Calculations on rhombohedral W2Ca2SrRa3O12 in R3 with DFT (r2SCAN) yield a field gradient Vzz (Sr) of 2.05 ×10²¹ V/m², a field gradient's asymmetry (Sr) of 0.00, a quadrupole coupling size (Sr) of 15.1 MHz and a highest NQR line (Sr) of 2.52 MHz.
Calculations on Cu3CoS4 in I-42m with DFT (r2SCAN) yield a field gradient Vzz (Co) of -1.53 ×10²¹ V/m², a field gradient's asymmetry (Co) of 0.00, a quadrupole coupling size (Co) of 15.5 MHz, a highest NQR line (Co) of 3.32 MHz, a field gradient Vzz (S) of -0.57 ×10²¹ V/m² and a field gradient's asymmetry (S) of 0.77.
Calculations on rhombohedral AlGa2AgSc4 in R-3m with DFT (r2SCAN) yield a field gradient Vzz (Al) of -0.14 ×10²¹ V/m², a field gradient's asymmetry (Al) of 0.00, a quadrupole coupling size (Al) of 0.490 MHz and a highest NQR line (Al) of 0.147 MHz.
Calculations on monoclinic AlBiCa2O6 in P21/c with DFT (r2SCAN) yield a field gradient Vzz (Ca) of -2.57 ×10²¹ V/m², a field gradient's asymmetry (Ca) of 0.19, a quadrupole coupling size (Ca) of 2.54 MHz, a highest NQR line (Ca) of 0.542 MHz, a field gradient Vzz (Bi) of -4.49 ×10²¹ V/m² and a field gradient's asymmetry (Bi) of 0.92.
Calculations on HfZr3Pd4 in Pm with DFT (r2SCAN) yield a field gradient Vzz (Hf) of 13.2 ×10²¹ V/m², a field gradient's asymmetry (Hf) of 0.84, a quadrupole coupling size (Hf) of 1072 MHz and a highest NQR line (Hf) of 212 MHz.
With r²SCAN+rVV10, we obtain for tetragonal ReRb2Br5Cl in I4mm a field gradient Vzz (Rb) of 0.45 ×10²¹ V/m², a field gradient's asymmetry (Rb) of 0.07, a quadrupole coupling size (Rb) of 1.44 MHz, a highest NQR line (Rb) of 0.722 MHz, a field gradient Vzz (Re) of -4.28 ×10²¹ V/m² and a field gradient's asymmetry (Re) of 0.00.
With DFT (r2SCAN), we obtain for tetragonal Ag4LiF5 in I4 a field gradient Vzz (Li) of 0.102 ×10²¹ V/m², a field gradient's asymmetry (Li) of 0.00, a quadrupole coupling size (Li) of 0.098 MHz, a highest NQR line (Li) of 0.049 MHz, a field gradient Vzz (Ag) of -3.71 ×10²¹ V/m² and a field gradient's asymmetry (Ag) of 0.24.
Calculations on monoclinic RhTl2KCl6 in P21/c with r²SCAN+rVV10 yield a field gradient Vzz (K) of 1.00 ×10²¹ V/m², a field gradient's asymmetry (K) of 0.51, a quadrupole coupling size (K) of 1.46 MHz, a highest NQR line (K) of 0.760 MHz, a field gradient Vzz (Tl) of -3.18 ×10²¹ V/m² and a field gradient's asymmetry (Tl) of 0.21.
With DFT (r2SCAN), we obtain for monoclinic RbVO2(SO4)·3H2O in P21 a field gradient Vzz (Rb) of 3.16 ×10²¹ V/m², a field gradient's asymmetry (Rb) of 0.62, a quadrupole coupling size (Rb) of 10.2 MHz, a highest NQR line (Rb) of 5.42 MHz, a field gradient Vzz (V) of -7.43 ×10²¹ V/m² and a field gradient's asymmetry (V) of 0.94.
With DFT (r2SCAN), we obtain for rhombohedral Ga3La4 in R-3 a field gradient Vzz (Ga) of 4.29 ×10²¹ V/m², a field gradient's asymmetry (Ga) of 0.53, a quadrupole coupling size (Ga) of 17.7 MHz and a highest NQR line (Ga) of 9.26 MHz.
Calculations on monoclinic CuHF3 in P21/c with r²SCAN+U yield a field gradient Vzz (Cu) of -23.0 ×10²¹ V/m², a field gradient's asymmetry (Cu) of 0.07, a quadrupole coupling size (Cu) of 122 MHz, a highest NQR line (Cu) of 61.2 MHz, a field gradient Vzz (H) of 1.41 ×10²¹ V/m² and a field gradient's asymmetry (H) of 0.12.
Calculations on orthorhombic SnNi5La12 in Immm with DFT (r2SCAN) yield a field gradient Vzz (Sn) of -4.21 ×10²¹ V/m² and a field gradient's asymmetry (Sn) of 0.65.
Calculations on monoclinic SnLiF5 in C2/c with DFT (r2SCAN) yield a field gradient Vzz (Li) of -0.085 ×10²¹ V/m², a field gradient's asymmetry (Li) of 0.11, a quadrupole coupling size (Li) of 0.082 MHz, a highest NQR line (Li) of 0.041 MHz, a field gradient Vzz (Sn) of 17.9 ×10²¹ V/m² and a field gradient's asymmetry (Sn) of 0.05.
Calculations on monoclinic Sn4Au2Cu in C2/m with DFT (r2SCAN) yield a field gradient Vzz (Cu) of -3.87 ×10²¹ V/m², a field gradient's asymmetry (Cu) of 0.00, a quadrupole coupling size (Cu) of 20.6 MHz and a highest NQR line (Cu) of 10.3 MHz.
Calculations on orthorhombic Au2Mg5Sr in Immm with DFT (r2SCAN) yield a field gradient Vzz (Sr) of 6.44 ×10²¹ V/m², a field gradient's asymmetry (Sr) of 0.14, a quadrupole coupling size (Sr) of 47.5 MHz and a highest NQR line (Sr) of 7.90 MHz.
Calculations on monoclinic Rb5SbO5 in C2/c with DFT (r2SCAN) yield a field gradient Vzz (Sb) of -3.36 ×10²¹ V/m², a field gradient's asymmetry (Sb) of 0.65, a quadrupole coupling size (Sb) of 44.1 MHz and a highest NQR line (Sb) of 12.4 MHz.
Calculations on monoclinic CuYKS3 in P21/m with r²SCAN+rVV10 yield a field gradient Vzz (Cu) of -5.57 ×10²¹ V/m², a field gradient's asymmetry (Cu) of 0.05, a quadrupole coupling size (Cu) of 29.6 MHz and a highest NQR line (Cu) of 14.8 MHz.
Calculations on Rh4Zn2GaSn in P4/mmm with DFT (r2SCAN) yield a field gradient Vzz (Rh) of -0.86 ×10²¹ V/m², a field gradient's asymmetry (Rh) of 0.62, a field gradient Vzz (Ga) of -0.22 ×10²¹ V/m², a field gradient's asymmetry (Ga) of 0.00, a quadrupole coupling size (Ga) of 0.926 MHz and a highest NQR line (Ga) of 0.463 MHz.
With r²SCAN+U+rVV10, we obtain for triclinic NH4CoBr3 in P-1 a field gradient Vzz (N) of 0.22 ×10²¹ V/m², a field gradient's asymmetry (N) of 0.65, a quadrupole coupling size (N) of 0.109 MHz and a highest NQR line (N) of 0.099 MHz.
With DFT (r2SCAN), we obtain for trigonal CaRb3As2O6 in P-3m1 a field gradient Vzz (Ca) of 0.23 ×10²¹ V/m², a field gradient's asymmetry (Ca) of 0.00, a quadrupole coupling size (Ca) of 0.230 MHz, a highest NQR line (Ca) of 0.049 MHz, a field gradient Vzz (As) of -14.3 ×10²¹ V/m² and a field gradient's asymmetry (As) of 0.00.
Calculations on tetragonal ZnRuCo2N in P4/mmm with DFT (r2SCAN) yield a field gradient Vzz (N) of -0.70 ×10²¹ V/m², a field gradient's asymmetry (N) of 0.00, a quadrupole coupling size (N) of 0.346 MHz and a highest NQR line (N) of 0.260 MHz.
Calculations on Sr2CdAsP in Cmc21 with r²SCAN+rVV10 yield a field gradient Vzz (Cd) of -5.80 ×10²¹ V/m², a field gradient's asymmetry (Cd) of 0.89, a field gradient Vzz (As) of 13.0 ×10²¹ V/m², a field gradient's asymmetry (As) of 0.99, a quadrupole coupling size (As) of 97.6 MHz and a highest NQR line (As) of 56.2 MHz.
Calculations on orthorhombic UPbNa2F8 in Pmmm with r²SCAN+U yield a field gradient Vzz (Na) of 0.43 ×10²¹ V/m², a field gradient's asymmetry (Na) of 0.88, a quadrupole coupling size (Na) of 1.09 MHz, a highest NQR line (Na) of 0.611 MHz, a field gradient Vzz (Pb) of -19.7 ×10²¹ V/m² and a field gradient's asymmetry (Pb) of 0.88.
Calculations on tetragonal ZnAu in I41/amd with DFT (r2SCAN) yield a field gradient Vzz (Zn) of 1.85 ×10²¹ V/m², a field gradient's asymmetry (Zn) of 0.00, a quadrupole coupling size (Zn) of 5.46 MHz and a highest NQR line (Zn) of 1.64 MHz.